MgCd4HgS6 [Cm, monoclinic], Hg_Cd (q = 0) (site 1 of 4), supercell size: 36 atoms, reference: pure elements | DFT (LDA) (remark: doubtful: it includes the strain energy of another functional's geometry) | formation energy E_f 0.81 eV
hexagonal VB2, Br_B, 1/16 substitution | GAM | N(E) within ~0.4 eV of EF 0.468 states/eV per atom
CaPdO3 [P6322, hexagonal] | SevenNet-0 (machine-learned potential) | average volume per atom 13.9 Å³/atom
InGa5Te3Se3 [Cm, monoclinic] | MACE-MPA-0+D3(BJ) (machine-learned potential) | VRH shear modulus G 14.01 GPa | polycrystalline Young's modulus (Hill) 35.55 GPa | VRH Poisson's ratio 0.268